(2 0 1) Cs2HgSnTe4 surface (I-42m) by r²SCAN+rVV10 => γ_surf 0.32 J/m²
(01-15) L11 silver antimony telluride surface by r²SCAN+rVV10 (remark: perhaps lowered by a distortion) => γ_surf 0.40 J/m²
(3 1 1) LiMg6ScO8 surface (Fm-3m) by DFT-r2SCAN (remark: may be polar) => γ_surf 2.09 J/m²
(1 0 1) Cu2GeSeS2 surface (Imm2) by DFT-r2SCAN => γ_surf 0.40 J/m²